Simulation summary

Rb2Cu3PaCl12 (C2/m) / r2SCAN+U+rVV10 / mean Bader charge on rubidium atoms: 0.88 e / mean Bader charge on copper atoms: 0.88 e / mean Bader charge on protactinium atoms: 2.67 e / mean Bader charge on chlorine atoms: -0.59 e
CaMgZn2H8 (P-3) / r²SCAN / DOS effective mass md* of the conduction band: 3.3 m₀ / Nc at 300 K: 1.5e+20 cm^-3 / energy difference between the first and second conduction bands: 0.00 eV / valence-band hole effective mass: 1.2 m₀ / effective hole mass for density of states calculations: 4.2 m₀ / effective density of states for holes at T = 300 K: 2.1e+20 cm^-3
tetragonal Hf₂NbSi₂ (P4/mbm) / r²SCAN / real part of the dielectric constant at a wavelength of 633 nm: 3.3 / imaginary part of the dielectric function at 633 nm: 18
Er2Rh3Ge (R-3m) / r²SCAN / Vzz(Rh): 9.40 ×10²¹ V/m² / electric field gradient asymmetry η at the rhodium nucleus: 0.80 / Vzz(Ge): -7.66 ×10²¹ V/m² / electric field gradient asymmetry η at the germanium nucleus: 0.00 / abs(CQ) for Ge: 36.3 MHz / highest nuclear quadrupole resonance frequency of germanium: 6.05 MHz
trigonal ordered Ba₀.₂₅Ca₀.₇₅Al₂ (P3m1) / r²SCAN / mean atoms-in-molecules (AIM) basin volume for Ba: 25.8 Å^3 / mean atoms-in-molecules (AIM) basin volume for Ca: 14.9 Å^3 / mean atoms-in-molecules (AIM) basin volume for Al: 24.9 Å^3
tetragonal La₂Au₄Ga₃Sb (P-4m2) / r²SCAN / maximum ρλ over the transport axes: 29.8 ×10⁻¹⁶ Ω m²
monoclinic Bi₃S₄Cl (C2/m) / r2SCAN+rVV10 / electron effective mass along b: 0.13 m₀ / electron effective mass me* at 6° from a: 0.18 m₀ / effective electron mass at 6° to the ab-plane normal: 0.28 m₀
tetragonal CaSbTe₂ (P4/mmm) / r2SCAN+rVV10 / D(EF): 0.34 per eV per atom